Simulation summary

crystal  symmetry  functional  reciprocal of the direction-averaged inverse hole effective mass [m_0]
LaH2Cl  R-3m  PBEsol+D3  0.431